DFT results

We ran GGA-PBEsol on Au$_2$PdSn (P$\bar{6}$m2) and found that its energy of formation is 0.0 eV per atom.

We ran GGA-PBEsol on alpha-hafnium (+4.5% [1$\bar{1}$00]/[11$\bar{2}$0] shear strain) (remark: without LO-TO splitting) and found that its top optical phonon is 103 cm⁻¹.

When TiRuIrAl (F$\bar{4}$3m) is calculated with DFT-LDA, the volume is 13 Å³ per atom.

We ran DFT-LDA on C15 SrIr$_2$ and found that its volume is 18 Å³ per atom.

When rock-salt cadmium telluride (Fm$\bar{3}$m) is calculated with PET-OMAD-S (machine-learned potential), the shear modulus (Hill average) is 20.65 GPa, the Young's modulus (Hill average) is 54.36 GPa, the energy relative to the zinc blende structure is 116.4 meV/atom, the Poisson's ratio (Hill average) is 0.316, the longitudinal speed of sound in a polycrystal is 3.221 km/s and the transverse speed of sound in a polycrystal is 1.670 km/s. Experimentally, CdTe (F-43m) has a shear modulus of 14.2 GPa and a Young's modulus of 38.1 GPa (literature aggregate value). Experimentally, CdTe (zincblende, F-43m) has a Poisson's ratio of 0.41, a longitudinal speed of sound of 3.35 km/s and a transverse speed of sound of 1.7 km/s (300 K).

When HfZr$_2$C$_3$ (I4/mmm) is calculated with r²SCAN (remark: doubtful: it includes the strain energy of another functional's geometry), the energy of formation is -1.1 eV per atom.

When B$_2$NP (P$\bar{4}$m2) ([001] axis strained uniaxially by +3%) is calculated with GW (G0W0 from LDA), the calculated smallest direct gap is 1.738 eV.

We ran r²SCAN on TaHf$_2$N$_3$ (P$\bar{6}$m2) and found that its resistivity from phonons at 300 K (in the basal plane) is 46.16 μΩ cm, its resistivity from phonons at 300 K (along c) is 88.49 μΩ cm, its electron-phonon coupling constant λ is 0.898 and its electrons' mean free path at 300 K is 2.277 nm.

We ran DFT-LDA on HfTiN$_2$ (P$\bar{6}$m2) and found that its energy of formation is -2.1 eV per atom.

We ran PET-OMat-S+D3(BJ) (machine-learned potential) on CaMg$_2$N$_2$ (calcium magnesium nitride) (P$\bar{3}$m1) (ε$_{biax}$ = -2.4% in the (0001) plane, all other strains zero) and found that its energy relative to the unstrained cell is 14.50 meV/atom and its mean in-plane stress, positive in tension is -7.936 GPa.

We ran PET-OMat-S (machine-learned potential) on Ca$_2$ZnAs$_2$ (I4/mmm) and found that its lowest optical phonon at the zone centre (negative if imaginary) is 38.93 cm⁻¹.

When bcc niobium ((001)-plane biaxial strain: -0.75%) is calculated with DFT-LDA, the density of states within about 0.2 eV of the Fermi level is 1.456 states/eV per atom, the mean Fermi velocity is 5.807 10⁵ m/s, the energy relative to the unstrained cell is 1.243 meV/atom and the mean in-plane stress, positive in tension is -1.772 GPa.